Sr3NbTi2O9 in No. 123
functional: RPBE
remark: doubtful: it includes the strain energy of another functional's geometry
ΔEf: -2.88 eV/atom

GaB5N6 in No. 189, -1.6% biaxial strain in the (11-20) plane
functional: HSE06@PBE
calculated direct band gap: 5.277 eV

wurtzite ZnSe in P63mc, started as wurtzite
functional: DFT-PBEsol
bulk modulus K: 66 GPa
expt.: ZnSe (zincblende, F-43m): bulk modulus = 62.4 GPa

KI in P63/mmc, at 1 GPa
functional: DFT-PBE
total (electronic + ionic) dielectric constant: 5.2
expt.: KI (phase not stated) at ambient pressure: static permittivity = 5.1 (long-wave electrical value)

Ta2O5 in No. 12
functional: DFT-PBE
CBM effective mass: 0.76 m_e

In2SeS in P-6m2
functional: DFT-r2SCAN
calculated direct band gap: 0.833 eV

rutile (TiO2), +0.75% biaxial strain in the (001) plane
functional: MACE-MPA-0 (machine-learned potential)
E_strain: 1.205 meV per atom
average in-plane stress (σxx + σyy)/2 (tensile > 0): 2.383 GPa

TlAlZr2O6 in No. 38
functional: DFT-PBEsol
CBM effective mass: 0.82 m_e